Computed values

rev-vdW-DF2 predicts that S-site As (next to 1 Hf and 2 Ta) in Pt$_2$Ta$_2$HfS$_{10}$ (space group P$\bar{1}$, no. 2) (substitution level 1/20) has a near-Fermi-level density of states (DOS, window half-width ≈ 0.4 eV) of 0.288 states/eV per atom.
DFT-r2SCAN gives a (101) slab of Al$_4$Pt$_4$Ba (roughly 8 angstroms thick, using the ordered phase's crystallographic axes, outermost aluminum atoms replaced by zinc) a vacuum work function of 4.3 eV.